DFT results

PdIr5S8 in F-43m by r2SCAN -> states at the Fermi level 0.47 per eV per atom